Task: estimate the PET-OMat-S+D3(BJ) (machine-learned potential) result for tetragonal copper gallium iodide (CuGaI4) (space group I-4).
Answer: lattice thermal conductivity at 300 K, averaged over x, y and z 0.797 W m⁻¹ K⁻¹, in-plane (⊥ c) lattice thermal conductivity at 300 K 0.677 W m⁻¹ K⁻¹, lattice thermal conductivity κL along c at 300 K 1.038 W m⁻¹ K⁻¹ and average lattice thermal conductivity of the isotopically pure crystal at 300 K 0.799 W m⁻¹ K⁻¹

Q: What does PET-MAD-S 1.6 (machine-learned potential) give for α-GeTe (P = 1 GPa)?
A: The lattice thermal conductivity at 300 K, averaged over x, y and z is 5.265 W m⁻¹ K⁻¹, the in-plane (⊥ c) lattice thermal conductivity at 300 K is 5.929 W m⁻¹ K⁻¹, the lattice thermal conductivity κL along c at 300 K is 3.936 W m⁻¹ K⁻¹ and the average lattice thermal conductivity of the isotopically pure crystal at 300 K is 5.474 W m⁻¹ K⁻¹.
In experiments on GeTe (R3m) at ambient pressure, the thermal conductivity is 7 W/(m K) (300 K).

Q: What does PET-MAD-S 1.6 (machine-learned potential) give for trigonal gallium aluminum arsenide (GaAl2As3) (space group P3m1) (+2% (10-10) biaxial strain)?
A: The lattice thermal conductivity at 300 K, averaged over x, y and z is 39.03 W m⁻¹ K⁻¹, the in-plane (⊥ c) lattice thermal conductivity at 300 K is 43.15 W m⁻¹ K⁻¹, the lattice thermal conductivity κL along c at 300 K is 30.78 W m⁻¹ K⁻¹ and the average lattice thermal conductivity of the isotopically pure crystal at 300 K is 39.56 W m⁻¹ K⁻¹.

Task: estimate the PBEsol result for Li3NbS4 (space group P-43m) (remark: doubtful: two programs disagree under PBEsol).
Answer: lattice thermal conductivity at 300 K, averaged over x, y and z 1.930 W m⁻¹ K⁻¹ and average lattice thermal conductivity of the isotopically pure crystal at 300 K 1.930 W m⁻¹ K⁻¹